First-principles data

compound; system; theory; remark; result
isolated slab with 6 metal-atom layers built from bulk P21/c HfO2 in the (-111) orientation; bare, doped with 1 Ti for Hf per 44 Å² cell, dopants in the second cation layer; r2SCAN+rVV10; not checked against measurements; "energy of solution of rutile TiO2 with formation of monoclinic HfO2 0.334 eV per Ti; dopant-induced shift in the vacuum-level step ΔE_vac (dopant side minus far side) 0.04 eV"
free-standing (100) slab of polar orthorhombic (Pca21) ZrO2 with 6 cation layers; polar axis c, 1×2 cell, bare, doped with 1 Ti for Zr per 51 Å² cell, dopants in the second cation layer; r2SCAN+rVV10; "not checked against measurements; the doped film is only metastable"; "energy of solution of rutile TiO2 with formation of monoclinic ZrO2 0.037 eV per Ti; dopant-induced shift in the vacuum-level step ΔE_vac (dopant side minus far side) -0.01 eV"